HfO2 (Pca21), La on Hf's site next to Zr on Hf's site; r2SCAN meta-GGA (remark: the host may rearrange around La_Hf–Zr_Hf(+1); the host may rearrange around La_Hf(+1)); complex binding energy for La_Hf^{1+} + Zr_Hf^{0} → (La_Hf-Zr_Hf)^{1+} (positive = bound): -0.02 eV